First-principles data

[rev-vdW-DF2] SiH2Br2(ads) on Mo(110) (remark: this method missed its lab check on binding energies; some starts fell apart, so it may be short-lived): harmonic free energy of adsorption at 10 Pa and 200 °C = -1.48 eV, harmonic free energy of adsorption at 10 Pa and 300 °C = -1.22 eV, harmonic free energy of adsorption at 10 Pa and 400 °C = -0.96 eV
[r²SCAN+rVV10//rev-vdW-DF2] BHF2(ads) on Ru(0001) (remark: the same calculation in rev-vdW-DF2 missed its lab check on binding energies): harmonic free energy of adsorption at 10 Pa and 200 °C = -0.17 eV, harmonic free energy of adsorption at 10 Pa and 300 °C = 0.06 eV, harmonic free energy of adsorption at 10 Pa and 400 °C = 0.29 eV